First-principles data

[ωB97M-V/SMD//B3LYP-D4] Ga–O bond scission in Ga(OH)₂(H₂O)–OZn(OH)(H₂O)₂ (cluster model of In-, Ga-, Zn- or Sn-based oxides like IGZO or ITO) by H₃PO₄ in water, 3 additional explicit waters, etchant concentration 1 mol/L, via initial coordination of the entering group to the metal (remark: this method missed its lab check; includes the metal's uptake of water; the metal may hold too few waters; forms with a further bridge, which can be much lower, were left out): relative electronic energy of the pre-reactive complex (separated reactants set to zero) = -134.0 kJ mol⁻¹, electronic energy of transition state 1 (gallium–oxygen bond formation) referenced to the infinitely separated reactants = -103.3 kJ mol⁻¹, electronic energy, with respect to the isolated reactants, of the intermediate with the bond unbroken and a new group other than H2O bound to the metal centre = -132.2 kJ mol⁻¹, relative electronic energy of TS2 (Ga-O scission, separated reactants as zero) = -84.6 kJ mol⁻¹, E_el(product complex) − E_el(separated reactants) = -127.8 kJ mol⁻¹
[DFT-r2SCAN] am-Ga₂O₃, Ga atom (bonded to 4 O; 3.82 Å from the defect) at an O vacancy holding two H (charge 0; as two H on metals; the missing O was bonded to 3 Ga; nearest metals Ga at 1.8 Å, Ga at 1.8 Å, Ga at 2.5 Å, Ga at 3.1 Å and Ga at 3.5 Å) (remark: such values missed their lab check; a learned potential made the glass): C_Q(⁷¹Ga) = -17.1 MHz, quadrupole asymmetry parameter η = 0.63
[B2GP-PLYP-D3(BJ)//ωB97X-D3(BJ)] gas-phase dissociation InCl(NMe2)2 → In(NMe2)2 + Cl (remark: not checked against measurements): energy required to break the bond at T = 0 K = 3.98 eV
[transition-state theory on optB88-vdW//r²SCAN+rVV10] bare Mo(110), acetic acid adsorbed, 1.12 nm² cell, gas at 10 Pa (remark: not checked against measurements; the adsorbed molecule has a nearly broken bond): log10 of the fractional coverage of physisorbed or chemisorbed intact molecules in equilibrium with the gas at 250 °C, not counting reactions = 0.0